Computed values

tetragonal Ir₂LaP₂ in P4/nmm by r²SCAN -> imaginary part of the dielectric constant due to interband transitions at 0.5 eV 39, imaginary part of the dielectric constant due to interband transitions at 0.75 eV 28, imaginary part of the dielectric constant due to interband transitions at 1 eV 16, imaginary part of the dielectric constant due to interband transitions at 1.25 eV 18, imaginary part of the dielectric constant due to interband transitions at 1.5 eV 14, imaginary part of the dielectric constant due to interband transitions at 2 eV 16
Sc8As3PS4 in R-3m by r²SCAN -> imaginary part of the dielectric constant due to interband transitions at 0.5 eV 4.4, imaginary part of the dielectric constant due to interband transitions at 0.75 eV 2.4, imaginary part of the dielectric constant due to interband transitions at 1 eV 1.4, imaginary part of the dielectric constant due to interband transitions at 1.25 eV 1.1, imaginary part of the dielectric constant due to interband transitions at 1.5 eV 2.2, imaginary part of the dielectric constant due to interband transitions at 2 eV 4.9
cubic EuInPt₄ in F4̄3m by r²SCAN -> imaginary part of the dielectric constant due to interband transitions at 3 eV 14, imaginary part of the dielectric constant due to interband transitions at 5 eV 8.4
orthorhombic GaScSnZn in Pmmm by r²SCAN -> imaginary part of the dielectric constant due to interband transitions at 3 eV 12, imaginary part of the dielectric constant due to interband transitions at 5 eV 9.1
cubic Pd₃S₄ in Fd3̄m by r²SCAN -> imaginary part of the dielectric constant due to interband transitions at 3 eV 12, imaginary part of the dielectric constant due to interband transitions at 5 eV 3.7
tetragonal B₄C₃Cu₄Y₃ in I4/mmm by r²SCAN -> imaginary part of the dielectric constant due to interband transitions at 3 eV 10, imaginary part of the dielectric constant due to interband transitions at 5 eV 5.8
tetragonal Ag₄As₂Sr in P4₂/mnm by r²SCAN -> imaginary part of the dielectric constant due to interband transitions at 0.5 eV 5.7, imaginary part of the dielectric constant due to interband transitions at 0.75 eV 6.0, imaginary part of the dielectric constant due to interband transitions at 1 eV 8.6, imaginary part of the dielectric constant due to interband transitions at 1.25 eV 14, imaginary part of the dielectric constant due to interband transitions at 1.5 eV 14, imaginary part of the dielectric constant due to interband transitions at 2 eV 18
CmCuZnP2 in P3m1 by r²SCAN -> imaginary part of the dielectric constant due to interband transitions at 0.5 eV 0.43, imaginary part of the dielectric constant due to interband transitions at 0.75 eV 1.4, imaginary part of the dielectric constant due to interband transitions at 1 eV 6.0, imaginary part of the dielectric constant due to interband transitions at 1.25 eV 11, imaginary part of the dielectric constant due to interband transitions at 1.5 eV 12, imaginary part of the dielectric constant due to interband transitions at 2 eV 15